Relaxed structures from a DFT study of CoCp2 adsorbed on fluorinated wurtzite ZnO(10-10), with 11.9 F per nm²

They can include metastable forms and reference structures, such as a clean host or a free molecule. Learned potentials proposed many of the starting structures, and made any amorphous part.

A slab (C10CoF32H10O48Zn64, net moment 1 μB), relaxed in r2SCAN+rVV10 with the first 72 atoms held:
165
Lattice="12.9027 0 0 0 10.3924 0 0 0 34" pbc="T T F"
F 0.228 5.084 5
F 6.679 5.086 5.002
F 0.231 10.291 5
F 6.679 10.28 5.001
F 3.348 4.795 5.56
F 9.8 4.792 5.567
F 3.35 9.99 5.565
F 9.803 9.985 5.575
Zn 5.143 0.086 6.165
Zn 11.598 0.092 6.163
Zn 5.142 5.278 6.165
Zn 11.596 5.282 6.166
Zn 1.609 5.006 6.352
Zn 8.059 5.004 6.354
Zn 1.609 10.204 6.354
Zn 8.057 10.197 6.355
O 4.894 1.881 6.752
O 11.345 1.885 6.753
O 4.891 7.072 6.755
O 11.343 7.074 6.755
F 1.657 1.815 6.924
F 8.106 1.809 6.923
F 1.655 7.01 6.924
F 8.105 7.008 6.924
Zn 6.365 2.623 7.646
Zn 12.816 2.628 7.646
O 0.067 4.546 7.565
O 6.515 4.541 7.564
Zn 6.362 7.818 7.645
Zn 12.815 7.821 7.645
O 0.065 9.74 7.562
O 6.511 9.736 7.564
Zn 3.394 2.386 7.68
Zn 9.843 2.387 7.68
Zn 3.392 7.582 7.68
Zn 9.842 7.583 7.68
F 2.96 4.326 7.984
F 9.396 4.321 7.989
F 2.952 9.521 7.987
F 9.393 9.515 7.994
Zn 0.012 5.168 9.414
Zn 6.463 5.165 9.413
Zn 0.011 10.362 9.412
Zn 6.462 10.361 9.413
O 0.015 1.943 9.505
O 6.466 1.941 9.506
O 0.015 7.141 9.506
O 6.466 7.138 9.506
O 3.229 1.921 9.574
O 9.68 1.92 9.573
O 3.228 7.118 9.574
O 9.68 7.115 9.574
Zn 3.212 5.186 9.766
Zn 9.664 5.185 9.766
Zn 3.213 10.382 9.767
Zn 9.664 10.382 9.767
Zn 1.595 2.583 10.441
Zn 4.875 2.57 10.447
Zn 8.046 2.583 10.441
Zn 11.327 2.569 10.447
Zn 1.595 7.781 10.441
Zn 4.876 7.765 10.447
Zn 8.047 7.78 10.441
Zn 11.326 7.766 10.447
O 1.552 4.545 10.519
O 4.884 4.542 10.481
O 8.002 4.544 10.52
O 11.336 4.541 10.481
O 1.551 9.742 10.519
O 4.884 9.737 10.481
O 8.002 9.741 10.52
O 11.336 9.738 10.481
O 1.562 1.969 12.326
O 7.999 1.967 12.331
Zn 4.893 5.179 12.337
Zn 11.366 5.191 12.325
O 1.554 7.163 12.326
O 8.001 7.17 12.329
Zn 4.894 10.38 12.334
Zn 11.36 10.377 12.333
Zn 1.577 0.003 12.363
Zn 8.015 0.001 12.364
O 4.886 1.963 12.358
O 11.352 1.96 12.357
Zn 1.575 5.197 12.368
Zn 8.005 5.205 12.356
O 4.885 7.155 12.358
O 11.343 7.164 12.36
Zn 9.671 2.613 13.023
Zn 9.665 7.811 13.048
Zn 3.217 2.611 13.075
Zn 3.214 7.81 13.061
O 9.684 4.555 13.194
O 3.233 9.751 13.245
O 9.685 9.754 13.232
O 3.232 4.553 13.251
O 0.014 9.762 13.348
Zn 0.026 2.61 13.391
Zn 6.455 2.596 13.403
O 0.008 4.581 13.364
O 6.456 4.568 13.355
Zn 0.02 7.79 13.405
Zn 6.455 7.799 13.399
O 6.454 9.771 13.353
F 2.994 1.79 14.906
F 9.479 1.827 14.885
F 2.969 6.995 14.893
F 9.441 6.991 14.889
Zn 9.861 5.022 15.044
Zn 3.405 5.029 15.122
Zn 3.407 10.206 15.12
Zn 9.872 10.219 15.092
Zn 6.339 0.058 15.184
Zn 12.851 0.077 15.164
Zn 6.359 5.286 15.173
Zn 12.806 5.283 15.194
O 0.095 2.008 15.271
O 6.494 1.992 15.291
O 0.05 7.212 15.295
O 6.511 7.212 15.28
F 8.134 4.49 15.917
F 8.124 9.72 15.933
F 1.657 4.505 15.956
F 1.668 9.661 15.952
O 11.309 4.545 16.099
O 4.892 4.59 16.132
O 4.878 9.747 16.142
O 11.351 9.855 16.138
Zn 8.073 2.466 16.379
Zn 8.056 7.71 16.428
Zn 1.61 2.499 16.484
Zn 11.574 2.688 16.512
Zn 1.61 7.655 16.482
Zn 5.141 2.763 16.623
Zn 5.132 7.922 16.643
Zn 11.611 8.024 16.6
F 9.782 2.341 17.325
F 3.344 2.355 17.338
F 3.338 7.478 17.337
F 9.795 7.648 17.298
F 0.156 2.587 17.835
F 6.744 2.668 17.839
H 10.411 4.981 17.883
F 0.191 7.719 17.864
F 6.692 7.699 17.851
H 7.765 4.644 18.396
C 9.862 5.368 18.735
C 8.469 5.206 18.994
H 11.258 2.428 19.407
H 8.6 1.97 19.511
C 10.431 6.085 19.825
H 11.476 6.342 19.924
C 10.605 2.641 20.24
C 8.18 5.824 20.244
C 9.203 2.388 20.302
Co 9.57 4.369 20.469
H 7.215 5.843 20.725
C 9.393 6.365 20.76
C 10.986 3.305 21.442
C 8.72 2.891 21.547
H 11.975 3.671 21.669
H 9.511 6.864 21.71
H 7.69 2.89 21.868
C 9.822 3.46 22.253
H 9.775 3.96 23.208

A slab (C10CoF32H10O48Zn64, net moment 1 μB), relaxed in r2SCAN+rVV10 with the first 72 atoms held:
165
Lattice="12.9027 0 0 0 10.3924 0 0 0 34" pbc="T T F"
F 0.228 5.084 5
F 6.679 5.086 5.002
F 0.231 10.291 5
F 6.679 10.28 5.001
F 3.348 4.795 5.56
F 9.8 4.792 5.567
F 3.35 9.99 5.565
F 9.803 9.985 5.575
Zn 5.143 0.086 6.165
Zn 11.598 0.092 6.163
Zn 5.142 5.278 6.165
Zn 11.596 5.282 6.166
Zn 1.609 5.006 6.352
Zn 8.059 5.004 6.354
Zn 1.609 10.204 6.354
Zn 8.057 10.197 6.355
O 4.894 1.881 6.752
O 11.345 1.885 6.753
O 4.891 7.072 6.755
O 11.343 7.074 6.755
F 1.657 1.815 6.924
F 8.106 1.809 6.923
F 1.655 7.01 6.924
F 8.105 7.008 6.924
Zn 6.365 2.623 7.646
Zn 12.816 2.628 7.646
O 0.067 4.546 7.565
O 6.515 4.541 7.564
Zn 6.362 7.818 7.645
Zn 12.815 7.821 7.645
O 0.065 9.74 7.562
O 6.511 9.736 7.564
Zn 3.394 2.386 7.68
Zn 9.843 2.387 7.68
Zn 3.392 7.582 7.68
Zn 9.842 7.583 7.68
F 2.96 4.326 7.984
F 9.396 4.321 7.989
F 2.952 9.521 7.987
F 9.393 9.515 7.994
Zn 0.012 5.168 9.414
Zn 6.463 5.165 9.413
Zn 0.011 10.362 9.412
Zn 6.462 10.361 9.413
O 0.015 1.943 9.505
O 6.466 1.941 9.506
O 0.015 7.141 9.506
O 6.466 7.138 9.506
O 3.229 1.921 9.574
O 9.68 1.92 9.573
O 3.228 7.118 9.574
O 9.68 7.115 9.574
Zn 3.212 5.186 9.766
Zn 9.664 5.185 9.766
Zn 3.213 10.382 9.767
Zn 9.664 10.382 9.767
Zn 1.595 2.583 10.441
Zn 4.875 2.57 10.447
Zn 8.046 2.583 10.441
Zn 11.327 2.569 10.447
Zn 1.595 7.781 10.441
Zn 4.876 7.765 10.447
Zn 8.047 7.78 10.441
Zn 11.326 7.766 10.447
O 1.552 4.545 10.519
O 4.884 4.542 10.481
O 8.002 4.544 10.52
O 11.336 4.541 10.481
O 1.551 9.742 10.519
O 4.884 9.737 10.481
O 8.002 9.741 10.52
O 11.336 9.738 10.481
O 1.559 1.963 12.324
O 8.004 1.975 12.33
Zn 4.895 5.185 12.336
Zn 11.362 5.182 12.332
O 1.559 7.165 12.328
O 7.996 7.165 12.328
Zn 4.896 10.373 12.336
Zn 11.367 10.385 12.325
Zn 8.007 0.01 12.356
O 4.887 1.957 12.355
O 11.348 1.966 12.358
Zn 1.577 5.199 12.365
Zn 8.012 5.201 12.362
O 4.888 7.16 12.361
O 11.351 7.157 12.358
Zn 1.575 10.389 12.368
Zn 9.671 2.627 13.035
Zn 9.667 7.807 13.024
Zn 3.217 2.614 13.059
Zn 3.217 7.803 13.075
O 3.234 4.554 13.246
O 9.684 4.566 13.227
O 3.234 9.747 13.248
O 9.684 9.751 13.195
Zn 0.026 2.598 13.397
Zn 6.454 2.609 13.391
O 0.014 4.57 13.355
O 6.455 4.58 13.36
Zn 0.022 7.792 13.403
Zn 6.46 7.787 13.413
O 0.008 9.765 13.358
O 6.459 9.76 13.352
F 2.982 1.806 14.893
F 9.472 1.806 14.878
F 2.98 6.976 14.904
F 9.446 7.027 14.879
Zn 9.869 10.205 15.044
Zn 3.407 5.004 15.126
Zn 9.862 5.051 15.087
Zn 3.412 10.229 15.115
Zn 6.364 0.074 15.168
Zn 12.818 0.068 15.185
Zn 6.343 5.27 15.192
Zn 12.832 5.269 15.181
O 0.07 1.998 15.28
O 6.513 2.004 15.268
O 0.076 7.199 15.291
O 6.503 7.2 15.305
F 8.128 4.502 15.936
F 1.668 9.698 15.944
F 8.142 9.703 15.929
F 1.663 4.464 15.956
O 4.886 4.537 16.135
O 11.329 4.598 16.116
O 4.891 9.804 16.14
O 11.315 9.771 16.116
Zn 8.079 2.496 16.372
Zn 8.068 7.681 16.44
Zn 1.611 2.46 16.48
Zn 11.588 2.763 16.535
Zn 1.616 7.695 16.482
Zn 5.143 2.712 16.628
Zn 11.585 7.918 16.565
Zn 5.143 7.977 16.638
F 3.342 2.289 17.337
F 9.796 2.326 17.308
F 3.348 7.546 17.334
F 9.8 7.489 17.314
F 0.161 2.518 17.848
F 6.737 2.486 17.837
F 0.192 7.843 17.844
F 6.712 7.878 17.852
H 10.286 10.289 17.893
H 7.683 0.464 18.459
C 9.721 9.958 18.754
C 8.355 10.243 19.043
H 11.495 2.304 19.431
H 8.907 3.073 19.463
C 10.25 9.196 19.834
H 11.271 8.851 19.909
C 10.799 2.184 20.25
C 9.436 2.601 20.276
C 8.043 9.661 20.304
Co 9.563 0.593 20.486
C 9.214 9.015 20.796
H 7.092 9.731 20.809
C 11.073 1.506 21.474
C 8.869 2.184 21.517
H 12.007 1.032 21.734
H 9.31 8.512 21.745
H 7.839 2.312 21.812
C 9.881 1.504 22.26
H 9.755 1.033 23.222
